Simulation summary

Q: What does r2SCAN give for a Ga atom (bonded to 4 O; 3.18 Å from the defect) at an O vacancy holding one H (charge +1; as H on metal; the missing O was bonded to 1 In, 1 Ga and 1 Zn; nearest metals Zn at 1.8 Å, Ga at 2.2 Å, In at 2.2 Å, Ga at 3.2 Å and Zn at 3.7 Å) in amorphous InGaZnO4 of low density (4.75 g/cm³) (remark: not checked against measurements; a learned potential made the glass; without the cell's charged background, about 0.2 eV higher per unit of positive charge; with the core hole its sign may differ)?
A: The Ga 1s binding energy shift without final-state effects, relative to the Ga average in the defect-free film is 0.52 eV and the initial-state contribution to the Ga 1s binding energy shift, referenced to the same atom with no defect present is 0.35 eV.